At the GGA-PBEsol level, TiAl2Ru3 (space group P4/mmm) (remark: without LO-TO splitting) shows a highest zone-center phonon of 344 cm⁻¹.

According to PET-OMAD-S (machine-learned potential), tetragonal chromium monoboride (remark: without LO-TO splitting) has a highest zone-center phonon of 831 cm⁻¹.

At the GGA-PBEsol level, GaB2As2Sb (space group I-4m2) (remark: without LO-TO splitting) shows a highest zone-center phonon of 619 cm⁻¹.

At the GGA-PBEsol level, BeF2 (space group P6222) (remark: without LO-TO splitting) shows a highest zone-center phonon of 875 cm⁻¹.

According to GFN1-xTB (tight binding), zinc-blende AlP (space group F-43m) (+1.6% biaxial strain in the (110) plane) (remark: without LO-TO splitting) has a highest zone-center phonon of 361 cm⁻¹. As measured, unstrained AlP (zincblende, F-43m) has a zone-centre TO phonon of 439.4 cm⁻¹ (single crystal).

According to PET-MAD-S 1.6 (machine-learned potential), Ag2CuSn (space group Fm-3m) (remark: without LO-TO splitting) has a highest zone-center phonon of 141 cm⁻¹.

According to GGA-PBEsol, MoCu (space group P4/nmm) (remark: without LO-TO splitting) has a highest zone-center phonon of 282 cm⁻¹.

According to GGA-PBEsol, Ga2NP (space group R3m) (remark: without LO-TO splitting) has a highest zone-center phonon of 561 cm⁻¹.